First-principles data

a search for surface states (r2SCAN) gives orthorhombic Be3Zn2Ge2Si3N10 [Pmc21, #26] a calculated total extent of surface states into the band gap of 0.16 eV, a calculated band gap narrowing due to occupied surface states of 0.11 eV and a calculated energy depth to which empty surface states extend into the bandgap of 0.05 eV.

a search for surface states (r2SCAN) predicts that rhombohedral AgNdO2 [R-3m, #166] (remark: 4f levels left out) has a calculated total extent of surface states into the band gap of 0.27 eV, a calculated band gap narrowing due to occupied surface states of 0.27 eV and a calculated energy depth to which empty surface states extend into the bandgap of 0.00 eV.